Simulation summary

Sc₃AuZn₂ (P4/mmm, tetragonal) by DFT-r2SCAN (remark: metallic, and in good metals electrons carry most of the heat) → bulk over shear modulus 1.86, longitudinal sound speed 4.79 km/s, transverse sound speed 2.68 km/s, mean sound speed 2.98 km/s, Debye temperature 334 K, minimum lattice thermal conductivity 0.80 W/(m K)
LaTi₄S₈ (R3̄m, rhombohedral) by DFT-r2SCAN (remark: metallic, and in good metals electrons carry most of the heat) → bulk over shear modulus 1.57, longitudinal sound speed 5.63 km/s, transverse sound speed 3.30 km/s, mean sound speed 3.66 km/s, Debye temperature 391 K, minimum lattice thermal conductivity 0.87 W/(m K)
SrCu₂Se₂ (Pnma, orthorhombic) by DFT-r2SCAN → bulk over shear modulus 2.48, longitudinal sound speed 4.13 km/s, transverse sound speed 2.11 km/s, mean sound speed 2.37 km/s, Debye temperature 258 K, minimum lattice thermal conductivity 0.62 W/(m K)
RhIr₃Si₂ (Pmc2₁, orthorhombic) by DFT-r2SCAN (remark: metallic, and in good metals electrons carry most of the heat) → bulk over shear modulus 2.65, longitudinal sound speed 5.32 km/s, transverse sound speed 2.66 km/s, mean sound speed 2.99 km/s, Debye temperature 375 K, minimum lattice thermal conductivity 1.1 W/(m K)
Sc₄Pd₅In (P4/mmm, tetragonal) by DFT-r2SCAN (remark: metallic, and in good metals electrons carry most of the heat) → bulk over shear modulus 3.20, longitudinal sound speed 4.75 km/s, transverse sound speed 2.23 km/s, mean sound speed 2.51 km/s, Debye temperature 286 K, minimum lattice thermal conductivity 0.75 W/(m K)
LaCuZnFeO6 (Pc) by r2SCAN+U → bulk over shear modulus 3.02, longitudinal sound speed 5.43 km/s, transverse sound speed 2.60 km/s, mean sound speed 2.92 km/s, Debye temperature 390 K, minimum lattice thermal conductivity 1.2 W/(m K)
La₂MnRh₃As₄ (P4̄m2, tetragonal) by DFT-r2SCAN (remark: metallic, and in good metals electrons carry most of the heat) → bulk over shear modulus 2.90, longitudinal sound speed 4.64 km/s, transverse sound speed 2.26 km/s, mean sound speed 2.53 km/s, Debye temperature 283 K, minimum lattice thermal conductivity 0.72 W/(m K)
La2MnScS6 (P21/c) by DFT-r2SCAN → bulk over shear modulus 2.18, longitudinal sound speed 5.32 km/s, transverse sound speed 2.84 km/s, mean sound speed 3.17 km/s, Debye temperature 337 K, minimum lattice thermal conductivity 0.78 W/(m K)
CoIr₂Al₃ (P4/mmm, tetragonal) by DFT-r2SCAN (remark: metallic, and in good metals electrons carry most of the heat) → bulk over shear modulus 1.66, longitudinal sound speed 6.02 km/s, transverse sound speed 3.48 km/s, mean sound speed 3.86 km/s, Debye temperature 492 K, minimum lattice thermal conductivity 1.3 W/(m K)
CH₂N₄ (P1, triclinic) by r2SCAN+rVV10 → bulk over shear modulus 2.14, longitudinal sound speed 4.28 km/s, transverse sound speed 2.30 km/s, mean sound speed 2.57 km/s, Debye temperature 354 K, minimum lattice thermal conductivity 1.1 W/(m K)
Cu₂InAlSe₄ (I4̄2m, tetragonal) by DFT-r2SCAN → bulk over shear modulus 2.48, longitudinal sound speed 4.42 km/s, transverse sound speed 2.26 km/s, mean sound speed 2.53 km/s, Debye temperature 265 K, minimum lattice thermal conductivity 0.62 W/(m K)
C7H14ClN10O6Sm (P-1) by r2SCAN+rVV10 → bulk over shear modulus 2.24, longitudinal sound speed 4.27 km/s, transverse sound speed 2.26 km/s, mean sound speed 2.52 km/s, Debye temperature 355 K, minimum lattice thermal conductivity 1.1 W/(m K)
LiYSiO4 (P21/c) by DFT-r2SCAN → bulk over shear modulus 2.09, longitudinal sound speed 7.22 km/s, transverse sound speed 3.90 km/s, mean sound speed 4.35 km/s, Debye temperature 569 K, minimum lattice thermal conductivity 1.6 W/(m K)
Y₃MnGa₃Ge₂ (P6̄2m, hexagonal) by DFT-r2SCAN (remark: metallic, and in good metals electrons carry most of the heat) → bulk over shear modulus 1.54, longitudinal sound speed 4.96 km/s, transverse sound speed 2.92 km/s, mean sound speed 3.24 km/s, Debye temperature 356 K, minimum lattice thermal conductivity 0.82 W/(m K)
Tl₂PbHfSe₄ (C2/c, monoclinic) by r2SCAN+rVV10 → bulk over shear modulus 1.85, longitudinal sound speed 3.03 km/s, transverse sound speed 1.70 km/s, mean sound speed 1.89 km/s, Debye temperature 186 K, minimum lattice thermal conductivity 0.39 W/(m K)
TiSeS (R3m) by r2SCAN+rVV10 → bulk over shear modulus 2.02, longitudinal sound speed 3.82 km/s, transverse sound speed 2.08 km/s, mean sound speed 2.32 km/s, Debye temperature 249 K, minimum lattice thermal conductivity 0.58 W/(m K)
CdSnAsP (I2₁2₁2₁, orthorhombic) by r2SCAN+rVV10 → bulk over shear modulus 2.22, longitudinal sound speed 4.35 km/s, transverse sound speed 2.31 km/s, mean sound speed 2.58 km/s, Debye temperature 257 K, minimum lattice thermal conductivity 0.56 W/(m K)
C13H11CoNO6 (P-1) by r2SCAN+rVV10 → bulk over shear modulus 2.98, longitudinal sound speed 4.80 km/s, transverse sound speed 2.31 km/s, mean sound speed 2.60 km/s, Debye temperature 368 K, minimum lattice thermal conductivity 1.2 W/(m K)
Zn₂InGa₅ (Immm, orthorhombic) by DFT-r2SCAN (remark: metallic, and in good metals electrons carry most of the heat) → bulk over shear modulus 4.92, longitudinal sound speed 3.27 km/s, transverse sound speed 1.31 km/s, mean sound speed 1.48 km/s, Debye temperature 167 K, minimum lattice thermal conductivity 0.47 W/(m K)
rock salt ZnSe by DFT-r2SCAN (remark: metallic, and in good metals electrons carry most of the heat) → bulk over shear modulus 1.98, longitudinal sound speed 4.62 km/s, transverse sound speed 2.54 km/s, mean sound speed 2.83 km/s, Debye temperature 317 K, minimum lattice thermal conductivity 0.76 W/(m K) [experimental value: ZnSe (F-43m): longitudinal speed of sound = 4.27 km/s (298 K), transverse speed of sound = 2.46 km/s, Debye temperature = 271.7 K (calorimetric, extrapolated to 0 K)]
La2Pt6SiB (I4mm) by DFT-r2SCAN (remark: metallic, and in good metals electrons carry most of the heat) → bulk over shear modulus 2.89, longitudinal sound speed 4.14 km/s, transverse sound speed 2.01 km/s, mean sound speed 2.26 km/s, Debye temperature 258 K, minimum lattice thermal conductivity 0.67 W/(m K)
Ba₃WO₆ (P1̄, triclinic) by DFT-r2SCAN → bulk over shear modulus 3.10, longitudinal sound speed 4.27 km/s, transverse sound speed 2.03 km/s, mean sound speed 2.28 km/s, Debye temperature 262 K, minimum lattice thermal conductivity 0.69 W/(m K)
C₆H₅N₂Cl (P1̄, triclinic) by r2SCAN+rVV10 → bulk over shear modulus 3.06, longitudinal sound speed 3.69 km/s, transverse sound speed 1.76 km/s, mean sound speed 1.98 km/s, Debye temperature 264 K, minimum lattice thermal conductivity 0.80 W/(m K)
La₅AgZn₄ (P4/mmm, tetragonal) by DFT-r2SCAN (remark: metallic, and in good metals electrons carry most of the heat) → bulk over shear modulus 2.04, longitudinal sound speed 3.55 km/s, transverse sound speed 1.93 km/s, mean sound speed 2.15 km/s, Debye temperature 215 K, minimum lattice thermal conductivity 0.46 W/(m K)
HfIrGa (P6̄2m, hexagonal) by DFT-r2SCAN (remark: metallic, and in good metals electrons carry most of the heat) → bulk over shear modulus 2.29, longitudinal sound speed 4.50 km/s, transverse sound speed 2.37 km/s, mean sound speed 2.65 km/s, Debye temperature 308 K, minimum lattice thermal conductivity 0.79 W/(m K)
Cd(XeF2)(BF4)2 (P21/c) by r2SCAN+rVV10 → bulk over shear modulus 2.00, longitudinal sound speed 3.29 km/s, transverse sound speed 1.80 km/s, mean sound speed 2.01 km/s, Debye temperature 251 K, minimum lattice thermal conductivity 0.67 W/(m K)
Co₅Ni₃Al₁₈ (Cm, monoclinic) by DFT-r2SCAN (remark: metallic, and in good metals electrons carry most of the heat) → bulk over shear modulus 1.43, longitudinal sound speed 7.76 km/s, transverse sound speed 4.67 km/s, mean sound speed 5.16 km/s, Debye temperature 644 K, minimum lattice thermal conductivity 1.7 W/(m K)
NaLa(SO₄)₂ (P1̄, triclinic) by DFT-r2SCAN → bulk over shear modulus 2.16, longitudinal sound speed 5.29 km/s, transverse sound speed 2.83 km/s, mean sound speed 3.16 km/s, Debye temperature 405 K, minimum lattice thermal conductivity 1.1 W/(m K)
WOI₃ (P4₂/mnm, tetragonal) by r2SCAN+U+rVV10 → bulk over shear modulus 1.51, longitudinal sound speed 2.96 km/s, transverse sound speed 1.76 km/s, mean sound speed 1.95 km/s, Debye temperature 185 K, minimum lattice thermal conductivity 0.37 W/(m K)
VTeSe (C2/m, monoclinic) by r2SCAN+rVV10 (remark: metallic, and in good metals electrons carry most of the heat) → bulk over shear modulus 2.34, longitudinal sound speed 3.00 km/s, transverse sound speed 1.56 km/s, mean sound speed 1.75 km/s, Debye temperature 181 K, minimum lattice thermal conductivity 0.41 W/(m K)
YRh₃ (R3̄m, rhombohedral) by DFT-r2SCAN (remark: metallic, and in good metals electrons carry most of the heat) → bulk over shear modulus 3.10, longitudinal sound speed 5.16 km/s, transverse sound speed 2.45 km/s, mean sound speed 2.76 km/s, Debye temperature 319 K, minimum lattice thermal conductivity 0.84 W/(m K)
TiMnRuGa (F4̄3m, cubic) by DFT-r2SCAN (remark: metallic, and in good metals electrons carry most of the heat) → bulk over shear modulus 2.78, longitudinal sound speed 5.16 km/s, transverse sound speed 2.54 km/s, mean sound speed 2.86 km/s, Debye temperature 353 K, minimum lattice thermal conductivity 0.98 W/(m K)